formula  space group  case  theory  remark  result
zinc-blende SiGe  F-43m  Si interstitial (Si_i), an ordered alloy, charge +1, spin 1/2, about C1 symmetry, nucleus: Si with 1 Si at 2.34 Å and 3 Ge at 2.40 to 2.41 Å, 3.39 Å from the atom with the most spin  DD-PBE0 on HSE06 geometries  this charge is never the stable one; sensitive to the k-mesh; the isotropic part lacks core polarization  ²⁹Si isotropic hyperfine coupling constant -28.7 MHz; ²⁹Si dipolar hyperfine coupling T (A∥ = a_iso + 2T) -1.27 MHz
the MnP-type NiSi(010) / 12.3 N atoms per nm² / MnP-type NiSi(010) junction  -  listed from the bottom up, close-packed rows parallel  r2SCAN  this method missed its lab check; an idealized interface; the parted faces rebuild; a lower structure may exist  minimum work of separation 1.94 J/m²
Si dangling bond back-bonded to two Si and one O near the Al2O3/Si(001) interface  -  0.6 Å into the Si from interface 1, the upper (001) face of Si against Al2O3, total charge 0, reaction: Si• + H2O → Si-OH + H  LC-ωPBE  one path at one site in one model; the released atom ends up bonded, not free; an end point may not be fully relaxed; more than one step, with one saddle converged; not checked against measurements  reverse activation energy 1.06 eV
Pca2₁ Hf0.5Zr0.5O2 with 3.12% Mg on cation sites, compensated by vacancies on 1.56% of O sites  -  single-domain (111) epitaxial film at -3% in-plane biaxial strain, single Zr16Hf15MgO63 SQS, 1 ∥ long axis, 3 ∥ polarization defined relative to the fluorite phase  r2SCAN  not checked against measurements  elastic stiffness C44 86 GPa; elastic stiffness C55 88 GPa; elastic stiffness C66 124 GPa
Si2H6 on the Si(100)-(2×1):Cl surface, one Cl on every dimer atom  -  molecular adsorption, coverage 0.85 nm⁻²  rev-vdW-DF2//r2SCAN+rVV10  not checked against measurements; at best metastable, as a reacted form is lower in r2SCAN+rVV10  energy of adsorption, negative when adsorption is favorable -0.22 eV
H_O (one H on an O site) in amorphous In-Ga-Zn oxide with In:Ga:Zn = 1:3:2  -  per-site values, averaged  HSE06  a learned potential made the glass; not checked against measurements  energy change per H on filling the vacancy from H2 gas (negative if energy is released), charge state 0 when empty and +1 when filled, E_F = E_C 0.03 eV; energy change per H on filling the vacancy from H2 gas (negative if energy is released), charge state +2 when empty and +1 when filled, E_F = E_C -0.75 eV
I2 stacking fault on (0001) in a random wurtzite Zn0.833Cd0.167O alloy  -  local composition same as the bulk alloy (unsegregated)  HSE06 on r2SCAN geometries  the same calculation in r2SCAN missed its lab check  fault energy per unit area 81.3 mJ/m²
hexagonal Ru  P63/mmc  freestanding 0.64 nm (0001) film, 3 layers of atoms, upper face decorated with ordered chlorine adatoms (7.9 nm⁻²), J ∥ [1-100], T = 300 K  PBEsol on rescaled r2SCAN geometries  not checked against measurements; the adsorbed atoms are so close that they probably repel and overlap  G_ball/W (ΔE_F = -0.2 eV) 12.5 G₀/nm; G_ball/W (ΔE_F = -0.1 eV) 12.6 G₀/nm; G_ball/W (ΔE_F = +0.1 eV) 11.9 G₀/nm; G_ball/W (ΔE_F = +0.2 eV) 12.0 G₀/nm
InP  F-43m  As on P's site at the coherent twin boundary on (111), a rotation twin, charge 0, relative to its site in the bulk  r2SCAN (VASP)  not checked against measurements  relative energy of the site with local hexagonal stacking 1.3 Å from the fault midplane on the cation-face side -0.001 eV; E_site (cubic stacking, 2.1 Å from the fault midplane toward the anion face) 0.001 eV; relative energy of the site with local cubic stacking 4.7 Å from the fault midplane on the cation-face side 0.000 eV; E_site (cubic stacking, 5.6 Å from the fault midplane toward the anion face) 0.000 eV
tetragonal P42/nmc Hf0.5Zr0.5O2 with Ge and Ti substituting 6.25% and 6.25% of the cations, respectively  -  fully relaxed, single Hf14Zr14Ge2Ti2O64 SQS  r2SCAN+rVV10  -  volume per cation 33.09 Å^3
step cyclo[C(CH)CCCHCH]_ads → CHCCHCHCC_ads on the PtSi(011) slab terminated by Si (bulk cell axes b < a < c)  -  -  rev-vdW-DF2  not checked against measurements  reaction energy with each species adsorbed separately 0.68 eV
anatase TiO2  -  vacancy-H pair (V_Ti–H_i), charge state -3  r2SCAN  -  Bader atomic charge at a single Ti site (distance to defect centre: 3.2 Å) 2.30 e; mean QTAIM charge q(Ti) of 2 atoms 3.3 Å from the centre of the defect 2.31 e; Bader atomic charge at a single Ti site (distance to defect centre: 3.4 Å) 2.29 e; mean QTAIM charge q(O) of 2 atoms 3.5 Å from the centre of the defect -1.17 e; Bader atomic charge at a single O site (distance to defect centre: 3.6 Å) -1.18 e; Bader atomic charge at a single Ti site (distance to defect centre: 4.1 Å) 2.28 e